Simulation summary

At the DFT (r2SCAN) level, Y2RuIr3Si4 [P-4m2, No. 115] shows a Vzz(Y) of 2.07 ×10²¹ V/m², a ηQ(Y) of 0.08, a Vzz(Ru) of 9.27 ×10²¹ V/m², a ηQ(Ru) of 0.00, a size of the Ru NMR quadrupolar coupling CQ of 103 MHz and a max. NQR freq. (Ru) of 30.9 MHz.

At the r2SCAN+U level, PbMnPuO5 [P-1, No. 2] shows a Vzz(Pb) of -21.4 ×10²¹ V/m², a ηQ(Pb) of 0.41, a Vzz(Mn) of 3.14 ×10²¹ V/m², a ηQ(Mn) of 0.77, a size of the Mn NMR quadrupolar coupling CQ of 25.1 MHz and a max. NQR freq. (Mn) of 6.89 MHz.